Within r²SCAN+rVV10, Li2V7Si4S16 (P1, triclinic) is found to have a volumetric mass density of 3.14 g/cm^3 and a formation energy with respect to competing phases of 30 meV per atom.

CaIr2B2 (Fddd) was studied in r²SCAN+rVV10, where its volumetric mass density equals 10.19 g/cm^3, its formation energy with respect to competing phases equals -90 meV per atom, its cohesive energy per atom equals 6.75 eV atom⁻¹ and its total density of states (TDOS) at EF equals 0.14 per eV per atom.